{"formula": "ZnSnF6", "sg": "R-3", "xc": "r2SCAN+U", "heat of formation [eV/atom]": -2.71}
{"formula": "Fe3Mg4O7", "sg": "R3", "xc": "r2SCAN+rVV10", "heat of formation [eV/atom]": -2.28}